DFT results

α-Al2O3 (space group R-3c), Fe on Al's site, in the growth that favours it most | r2SCAN with HSE06 band edges | formation energy ΔEf with the Fermi level at the center of the bandgap 0.58 eV
Sc2CoAu (space group P4/mmm) | r2SCAN | Vzz at the Au nucleus -21.4 ×10²¹ V/m² | electric field gradient asymmetry η at the gold nucleus 0.00 | magnitude of the Au quadrupole coupling constant 283 MHz | max. NQR freq. (Au) 141 MHz
Os₂OCl₈ (space group No. 12), Mössbauer hyperfine parameters of 189Os | r2SCAN+rVV10 | quadrupolar coupling constant at the Os nucleus 12.35 mm/s | Vzz at the Os nucleus 17.3 ×10²¹ V/m² | electric field gradient asymmetry η at the osmium nucleus 0.88
SnAlSe (space group No. 166), n-type carriers | HSE06 + SOC | thermoelectric power at 300 K and a carrier density of 1e+18 cm⁻³ -11 μV K⁻¹ | thermoelectric power at 300 K and a carrier density of 1e+19 cm⁻³ -14 μV K⁻¹ | thermoelectric power at 300 K and a carrier density of 1e+20 cm⁻³ -32 μV K⁻¹
alpha-Hf(HPO₄)₂·H₂O, H vacancy (V_H), Wyckoff 4e, x = 0.33, y = 0.77, z = 0.33 | HSE06 | acceptor level (0/-1) above Ev 1.51 eV | acceptor level (0/-1) below Ec 6.16 eV
bilayer NbF4 | r2SCAN+rVV10 | shear stiffness per unit area 34.1 GPa/nm
AuRhNiHf (space group No. 47), Mössbauer hyperfine parameters of 197Au | r2SCAN | electric quadrupole splitting at the gold nucleus 1.12 mm/s | Vzz at the Au nucleus 10.5 ×10²¹ V/m² | electric field gradient asymmetry η at the gold nucleus 0.27
Ti₃GeO₈ (space group No. 21), Nb on the Ti site (Nb_Ti), 4k site at (0.25, 0.25, 0.75), growth conditions most favorable to the defect | r2SCAN with HSE06 band edges (remark: further charges may be stable) | formation energy at the VBM for charge state +1 -3.14 eV